Simulation summary

[DFT-PBE] Ti₄C₃N [Pm3̄m, No. 221], neutral point defect Cᵢ, pure-element reservoirs, 32-atom supercell (remark: doubtful: it includes the strain energy of another functional's geometry): E_f = 4.09 eV
[MACE-MPA-0 (machine-learned potential)] Zn₃Mg₂S₅ [Cm, No. 8], neutral point defect V(S) (site 5 of 5), pure-element reservoirs, 30-atom supercell: E_f = 4.01 eV